DFT results

CaAuAl6 [P4/mmm] by r2SCAN -> reflectivity for light of wavelength 450 nm 61 %, reflectivity for light of wavelength 550 nm 59 %, reflectivity for light of wavelength 633 nm 52 %, reflectivity for light of wavelength 650 nm 52 %
Sn₄In₅Sr₂ [C2/m] by r2SCAN -> reflectivity for light of wavelength 450 nm 67 %, reflectivity for light of wavelength 550 nm 66 %, reflectivity for light of wavelength 633 nm 66 %, reflectivity for light of wavelength 650 nm 66 %
Pt₂PdCa [R-3m] by r2SCAN -> reflectivity for light of wavelength 450 nm 56 %, reflectivity for light of wavelength 550 nm 65 %, reflectivity for light of wavelength 633 nm 65 %, reflectivity for light of wavelength 650 nm 65 %
SrYPt2Ga2 [P-3m1] by r2SCAN -> reflectivity for light of wavelength 450 nm 40 %, reflectivity for light of wavelength 550 nm 57 %, reflectivity for light of wavelength 633 nm 64 %, reflectivity for light of wavelength 650 nm 64 %
cubic perovskite BaGeO3 [Pm-3m] by r2SCAN -> reflectivity for light of wavelength 450 nm 13 %, reflectivity for light of wavelength 550 nm 14 %, reflectivity for light of wavelength 633 nm 14 %, reflectivity for light of wavelength 650 nm 14 %
Mg4PdGa [I422] by r2SCAN -> reflectivity for light of wavelength 450 nm 71 %, reflectivity for light of wavelength 550 nm 76 %, reflectivity for light of wavelength 633 nm 77 %, reflectivity for light of wavelength 650 nm 77 %
Au₂Pd₂Hf [C2/m] by r2SCAN -> reflectivity for light of wavelength 450 nm 49 %, reflectivity for light of wavelength 550 nm 52 %, reflectivity for light of wavelength 633 nm 50 %, reflectivity for light of wavelength 650 nm 49 %
ZrAg4Zn5 [P4/mmm] by r2SCAN -> reflectivity for light of wavelength 450 nm 49 %, reflectivity for light of wavelength 550 nm 56 %, reflectivity for light of wavelength 633 nm 74 %, reflectivity for light of wavelength 650 nm 77 %